{"compound": "rutile TiO2 supercell (8 formula units) with 2 Ga substituting for Ti and 2 Cl for O", "system": "lowest arrangement found, stress-free, space group Cm, the ideal rutile cell's axes a ≤ b, single domain at 0 K and fixed strain", "method": "DFT (LDA)", "remark": "the same calculation in r2SCAN+rVV10 missed its lab check; the cell is polar, so this may be a frozen ferroelectric's response; undoped rutile TiO2 comes out much too soft", "effective dielectric constant along the c axis over a ±1 MV/cm field range": 43.1, "dielectric polarization induced by a c-axis bias of 1 MV/cm of the stiffer polarity [μC cm⁻²]": 3.73, "electrostatic energy density stored under a c-axis field of 1 MV/cm in the stiffer sense [J/cm³]": 1.85, "P(1 MV/cm) − P(0) along c in the softer sense [μC cm⁻²]": 3.73, "dielectric energy storage density at 1 MV/cm along the more polarizable of the +c and −c directions [J/cm³]": 1.86}
{"compound": "gas-phase reaction Mo(MeCp)(CO)2(NO) → Mo(CO)2(NO) + MeCp", "method": "CCSD(T)//PBE0-D3(BJ)", "remark": "not checked against measurements; a large T1 diagnostic; the program warned about an electronic state", "reaction enthalpy for bond cleavage at 298 K [kJ mol⁻¹]": 536.1}
{"compound": "single gas-phase pair of neutral Be atoms", "system": "lowest electronic state found, relative to the separate atoms", "method": "scalar-relativistic ωB97M-V", "remark": "not checked against measurements", "interatomic potential at 0.25 Å [eV]": 329.8, "interatomic potential at 0.3 Å [eV]": 229.2, "interatomic potential at 0.35 Å [eV]": 163.5, "interatomic potential at 0.4 Å [eV]": 119.4, "interatomic potential at 0.45 Å [eV]": 89.20, "interatomic potential at 0.5 Å [eV]": 68.28}
{"compound": "surface reaction C2H5(ads) + O(ads) → C2H4(ads) + OH(ads) on Ru(10-15)", "method": "optB88-vdW//rev-vdW-DF2", "remark": "the same calculation in rev-vdW-DF2 missed its lab check", "Ea relative to separately adsorbed reactants [eV]": 1.37}
{"compound": "C", "space_group": "Fd-3m", "system": "Si-H pair (Si_C–H_i), charge +1, C1 symmetry, atom: the defect's H, with 2 C as neighbours", "method": "DFT-r2SCAN", "C–H–C valence angle [°]": 141}
{"compound": "homogeneous gas reaction RuCl2(CO)3 + SiH2 → Ru(SiH2Cl)Cl(CO)3 (bond insertion)", "method": "ωB97X-D3(BJ)", "r_Ru–Cl (broken bond, product geometry) [Å]": 3.63, "Mayer bond order of the broken Ru-Cl bond in the product": 0.04, "Ru-Si distance in the product (new bond) [Å]": 2.30, "Mayer bond index for the Ru-Si bond formed in the product": 1.03, "Si-Cl distance in the product (new bond) [Å]": 2.07, "Mayer bond index for the Si-Cl bond formed in the product": 1.09}
{"compound": "gaseous Zr(SMe)4", "method": "PBE0-D3(BJ)", "closest Zr-S separation between the central atom and its ligands [Å]": 2.416, "largest Zr-S separation between central Zr and a ligand S [Å]": 2.428, "IAO partial charge of the central Zr atom [e]": 0.99, "net Bader charge on the Zr center [e]": 2.10}
{"compound": "amorphous 10:1:1 indium-gallium-zinc oxide", "system": "Zn atom (bonded to 4 O; 3.80 Å from the defect) at interstitial H (charge -1; as a hydroxyl; nearest metals In at 2.5 Å, In at 2.6 Å, In at 2.8 Å, In at 2.8 Å and Zn at 3.4 Å)", "method": "HSE06 on r2SCAN geometries", "remark": "such values missed their lab check; a learned potential made the glass; it may ionize in a larger cell; metals trap two of the electrons, and in HSE06 such forms are almost never as stable as charge +1", "QCC C_Q for Zn-67 [MHz]": -25.9}
{"compound": "amorphous In-Ga-Zn oxide (In:Ga:Zn = 3:1:1)", "system": "O atom (bonded to 3 In; 3.08 Å from the defect) at an O vacancy (charge +2; the missing O was bonded to 3 In; nearest metals In at 2.1 Å, In at 2.2 Å, In at 2.3 Å, In at 3.2 Å and In at 3.3 Å)", "method": "DFT-r2SCAN", "remark": "such values missed their lab check; a learned potential made the glass", "¹⁷O C_Q [MHz]": 6.15, "asymmetry parameter of the nuclear quadrupole interaction": 0.79}
{"compound": "melt-quenched amorphous InGaZnO4 (quench rate 270 K/ps)", "system": "O atom (bonded to 2 Ga and 2 Zn; 2.99 Å from the defect) at interstitial H (charge -1; as a hydroxyl; nearest metals Ga at 2.2 Å, Ga at 2.3 Å, Ga at 2.6 Å, Zn at 2.7 Å and Ga at 2.8 Å)", "method": "DFT-r2SCAN", "remark": "not checked against measurements; a learned potential made the glass; metals trap two of the electrons, and in HSE06 such forms are almost never as stable as charge +1; includes a lasting rearrangement of the glass; without the cell's charged background, about 0.2 eV higher per unit of positive charge; with the core hole its sign may differ", "O 1s XPS binding energy shift (initial-state approximation) referenced to the mean of all O sites in the defect-free film [eV]": 0.38, "change in the atom's initial-state O 1s binding energy on introducing the defect [eV]": 0.38}
{"compound": "Si22C22O33H66 supercell representing low-k OSG (SiCOH) with one terminal methyl per Si", "system": "reaction Si-O + H2 → Si-H + H-O of one molecule with one Si-O bond, at one 1.64 Å bond picked as typical, with the attacked Si bonded to 2 O and 2 C, and the leaving O to 2 Si at an angle of 149° to the bond", "method": "r2SCAN+rVV10", "remark": "the glass is a bond-switching model", "calculated Eg(Γ) before the molecule arrives [eV]": 5.89, "calculated supercell band gap at Γ with the unreacted molecule nearby [eV]": 5.96, "calculated zone-centre energy gap of the cell at the reaction's saddle point [eV]": 5.41, "calculated Eg(Γ) of the product cell [eV]": 5.97}
{"compound": "Re_6/α-Al2O3(0001) (clean surface)", "system": "lowest flat-lying form", "method": "r2SCAN+rVV10", "remark": "the flat form isn't level", "shortest Re-Re distance in the cluster [Å]": 2.22, "d_min to surface O [Å]": 2.09, "Σq_Bader over the cluster atoms [e]": -0.25, "ms of the cluster (Hirshfeld, net) [Bohr magnetons]": 0.1, "E_adh, frozen free-cluster reference (positive = bound) [eV]": 9.80}
{"compound": "O vacancy near the interface of the (001) face of monoclinic HfO2 on amorphous SiO2", "system": "3.4 Å into the amorphous SiO2 from interface 1, at a site bonded to 2 Si", "method": "HISS", "remark": "one site in one model; shallow levels aren't counted", "preferred charge state with EF at the top of the valence band of monoclinic HfO2 [e]": 2, "stable charge state at EF = E_CBM of monoclinic HfO2 [e]": 0.00}
{"compound": "NiSi", "space_group": "Pnma", "system": "freestanding 3-nm-thick (010)-oriented thin film, 18 atomic layers, 300 K, current along [100], by projection on atomic spheres", "method": "DFT-r2SCAN", "relative contribution of atomic layer 7 from the top (nickel and silicon) to the ballistic conductance [%]": 5.4, "relative contribution of atomic layer 8 from the top (nickel and silicon) to the ballistic conductance [%]": 5.4, "relative contribution of atomic layer 9 from the top (nickel and silicon) to the ballistic conductance [%]": 5.2}
{"compound": "Ti_Al in NiAl(110) (top surface layer, Al/Ni-terminated)", "method": "r2SCAN+rVV10 on rescaled rev-vdW-DF2 geometries", "remark": "the same calculation in rev-vdW-DF2 missed its lab check on pure metals", "substitution energy of Ti for Al relative to bulk Ti and bulk Al [eV]": 0.52, "energy of segregation from the corresponding site 4.2 Å deep to this site (negative if favorable) [eV]": 0.03}
{"compound": "beta-N4Si3", "system": "O-O pair (O_N–O_i), charge 0, spin 1/2, on the N site with 3 Si at a mean 1.73 Å, about Cs symmetry, nucleus: Si with 1 O at 1.64 Å and 3 N at 1.71 to 1.73 Å, part of the defect, 1.64 Å from the atom with the most spin", "method": "DD-PBE0 on HSE06 geometries", "N↑ − N↓ in the atom's Voronoi cell [electrons]": -0.010}